Calculations on tungsten molybdenum selenide (WMoSe4) [Cm, monoclinic] with HSE06+D3 yield a lowest optical-branch frequency at the BZ center (negative for an imaginary mode) of 107.0 1/cm.